Simulation summary

r²SCAN+rVV10 predicts that the reaction C5HF6O2* + H2O → Hhfac + OH* at a full inhibitor layer of hexafluoroacetylacetone (enol) (bound by Hhfac + NH2* → C5HO2F6* + NH3; 1.7 per nm²) on amorphous Si3N4 with 4.3 NH2 and 4.3 NH per nm² (1.16 nm² cell) (remark: one patch of a glass that a learned potential made; the slab has a lower form) has a Bader charge of the reacting Si atom at the transition state of 3.20 e and a Bader charge of the reacting H atom at the transition state of 0.65 e.
r²SCAN+rVV10 gives the etch step (*O)SiF3 + HF(g) → *OH + SiF4(g) (HF breaking the last Si-O back bond; once the site has reacted with 2 HF) on amorphous SiO₂ surface with 4.1 OH nm⁻² (starting geometry around one Si atom: Si-F bonds of 1.56, 1.57 and 1.57 Å, Si-O bond of 1.60 Å, in a cell of 1.45 nm²) (remark: one patch of a glass that a learned potential made; one site of one small amorphous model; the surface is metastable, as it has a lower form) a Bader charge of the reacting Si atom at the transition state of 3.39 e, a Bader charge of the reacting O atom at the transition state of -1.60 e, a Bader charge of the reacting F atom at the transition state of -0.79 e and a Bader charge of the reacting H atom at the transition state of 0.69 e.
r²SCAN+rVV10 predicts that the reaction Cl* + SiMe3* → SiMe3Cl (ligand's removal by a reducing agent's fragment; following SiMe3Cl → SiMe3* + Cl*; the grafted Si is bonded to three W of the surface) on bare W(110) surface (surface cell area 1.13 nm²) has a Bader charge of the reacting Si atom at the transition state of 2.69 e and a Bader charge of the reacting Cl atom at the transition state of -0.75 e.
r²SCAN+rVV10 gives the reaction C3H8(g) → CH(CH3)2* + H* (dissociative adsorption; CH(CH3)2 goes to the Si atom and H to the C atom) at an atom of a step's edge and the lower terrace's nearest (bare Si and bare C) on otherwise H-covered 4H-SiC(000-1) with bilayer steps (2.62 nm² cell) a Bader charge of the reacting Si atom at the transition state of 2.68 e and a Bader charge of the reacting H atom at the transition state of 0.21 e.
r²SCAN+rVV10 gives the reaction MoCp2H2 → MoH(C5H5)2* + H* (MoCp2H2 = bis(cyclopentadienyl)dihydridomolybdenum) on pristine C54-TiSi₂(001) (1.57 nm² surface unit cell) (remark: the slab has a lower form) a Bader charge of the reacting Si atom at the transition state of -0.03 e, a Bader charge of the reacting Mo atom at the transition state of 0.83 e and a Bader charge of the reacting H atom at the transition state of -0.61 e.
r²SCAN+rVV10 predicts that the reaction C4H12NSi* + H2O → C4H13NOSi + H* at a full inhibitor layer of bis(dimethylamino)dimethylsilane (bound by SiMe2(NMe2)2 + H* → SiC4H12N* + C2H7N; 3.1 per nm²) on a-Ta₂O₅ with a surface OH coverage of 4.7 per nm² (1.27 nm² surface unit cell) (remark: one patch of a glass that a learned potential made; the slab has a lower form) has a Bader charge of the reacting Si atom at the transition state of 3.06 e and a Bader charge of the reacting H atom at the transition state of 0.67 e.
r²SCAN+rVV10 predicts that the reaction C3H9Si* + H2O → C3H10OSi + H* at a full inhibitor layer of (dimethylamino)trimethylsilane (bound by SiMe3(NMe2) + H* → SiC3H9* + C2H7N; 3.4 per nm²) on a-TiO₂ with a surface OH coverage of 4.1 per nm² (1.46 nm² surface unit cell) (remark: one patch of a glass that a learned potential made) has a Bader charge of the reacting Si atom at the transition state of 3.03 e and a Bader charge of the reacting H atom at the transition state of 0.64 e.
r²SCAN+rVV10 predicts that the reaction SiMe3(NMe2) → C5H14NSi* + H* (by C-H scission; SiMe3(NMe2) = (dimethylamino)trimethylsilane) on unpassivated (111)-oriented CoSi₂ with a terminal Si-Co-Si trilayer (1.10 nm² surface unit cell) has a Bader charge of the reacting Si atom at the transition state of 0.55 e, a Bader charge of the reacting C atom at the transition state of 0.61 e and a Bader charge of the reacting H atom at the transition state of -0.25 e.